1. surface decomposition of Rh(CH2CHCCH2)* to Rh* + CH2CHCCH2* over Rh(211): optB88-vdW//rev-vdW-DF2 (remark: the same calculation in rev-vdW-DF2 missed its lab check) barrier height from the adsorbed reactant to the transition state 0.44 eV
2. reaction chain-C6* → CCCC* + C2* on Ru/Si-terminated CsCl-type RuSi(110), chain-C6: a chain of bare carbon atoms: RPBE//rev-vdW-DF2 (remark: the surface itself rearranges; a much lower path may exist) barrier height from the adsorbed reactant to the transition state 2.16 eV
3. CH3NH2(a) → CH2NH2(a) + H(a) on the Ir(111) facet: r2SCAN+rVV10//rev-vdW-DF2 (remark: the same calculation in rev-vdW-DF2 missed its lab check) barrier height from the adsorbed reactant to the transition state 0.85 eV, transition-state energy relative to the gas-phase reactant -0.88 eV
4. CH3CH* dissociation to CH3* + CH* on CoSi2(111)-Si: r2SCAN+rVV10//rev-vdW-DF2 (remark: the same calculation in rev-vdW-DF2 missed its lab check) barrier height from the adsorbed reactant to the transition state 2.20 eV